Q: What does GGA-PBEsol give for MnFe₅Ga₄ (P4/mmm) (strained +2.25% in shear between [100] and [001])?
A: The magnetic moment is 0.44 μ_B/atom.